Task: estimate the r2SCAN meta-GGA result for LaLuCu2 (Fm-3m).
Answer: density 8.41 g/cm^3, decomposition energy (negative if stable) 70 meV/atom, cohesive energy E_c 4.16 eV/atom and D(E_F) 0.64 per eV per atom

Q: What does r2SCAN meta-GGA give for the (013) surface of PdPtAg (Imm2)?
A: The surface energy γ is 1.3 J/m^2.

Task: estimate the VASP (PBE-D3) result for AlPO4 with the CAN topology at 350 K and 5 bar (10% SF6 in N2, emptied to 0.02 bar).
Answer: fraction released 23.5 %

Q: What does our DFT code (PBEsol) give for Si: silicon with 3 Si added, structure ea5492?
A: The relative energy (starting structure = 0) is 0.35 eV.